* a-InGaZnO4 (low density, 5.24 g/cc), O atom (bonded to 1 In, 1 Ga and 1 Zn; 3.27 Å from the defect) at an O vacancy (charge +2; the missing O was bonded to 2 Ga and 1 Zn; nearest metals Ga at 2.2 Å, Zn at 2.3 Å, Ga at 2.6 Å, Zn at 3.0 Å and Ga at 3.3 Å): LAK on r²SCAN geometries (remark: such values missed their lab check; a learned potential made the glass; the structure isn't a minimum in HSE06; includes a lasting rearrangement of the glass) quadrupole coupling C_Q of ¹⁷O 4.45 MHz
* non-crystalline In–Ga–Zn oxide with [In]:[Ga]:[Zn] = 2:2:1, O atom (bonded to 3 In and 1 Ga; 3.92 Å from the defect) at interstitial H (charge +1; as a hydroxyl; nearest metals Zn at 2.4 Å, Zn at 2.4 Å, In at 2.7 Å, In at 3.4 Å and Ga at 3.5 Å): LAK on r²SCAN geometries (remark: such values missed their lab check; a learned potential made the glass) quadrupole coupling C_Q of ¹⁷O 1.96 MHz
* amorphous In-Ga-Zn oxide (In:Ga:Zn = 2:1:1), O atom (neighbours Ga at 1.86 Å (which has 4 O), Ga at 1.94 Å (5 O), Ga at 2.13 Å (5 O), Zn at 2.17 Å (5 O); 3.79 Å from the defect) at an O vacancy holding one H (charge +1; as H on metal; the missing O was bonded to 1 In, 1 Ga and 2 Zn; nearest metals In at 1.9 Å, Zn at 2.0 Å, Zn at 2.1 Å, Ga at 2.2 Å and Ga at 3.6 Å): DFT (r2SCAN) (remark: such values missed their lab check; a learned potential made the glass) quadrupole coupling C_Q of ¹⁷O 3.72 MHz, field-gradient asymmetry η 0.33
* amorphous In-Ga-Zn oxide (In:Ga:Zn = 3:1:2), O atom (bonded to 2 In, 1 Ga and 1 Zn; to 1 In, 1 Ga and 1 Zn without the defect; 3.07 Å from the defect) at an O vacancy (charge +2; the missing O was bonded to 2 In and 1 Ga; nearest metals In at 2.2 Å, In at 2.5 Å, Ga at 3.0 Å, Ga at 3.1 Å and In at 3.3 Å): HSE06 on r²SCAN geometries (remark: such values missed their lab check; a learned potential made the glass; includes a lasting rearrangement of the glass; the sign means little, as η is near 1) quadrupole coupling C_Q of ¹⁷O -2.06 MHz